{"formula": "K2MnCl6", "sg": "Fm-3m", "xc": "N12", "maximum site-projected spin moment [μ_B]": 2.733}
{"formula": "CrV2MoO6", "sg": "R3", "xc": "r²SCAN", "remark": "not the ground state; doubtful", "maximum site-projected spin moment [μ_B]": 2.453}
{"formula": "CrInS3", "sg": "Cmc21, orthorhombic", "case": "2D form, 1 layer thick", "xc": "LDA", "maximum site-projected spin moment [μ_B]": 3.243}
{"formula": "NpRu2Si2", "sg": "I4/mmm", "case": "(100) surface, 8.2 Å film", "xc": "PBEsol", "remark": "doubtful: the result may have an error that comes from the set-up or the analysis", "maximum site-projected spin moment [μ_B]": 3.498}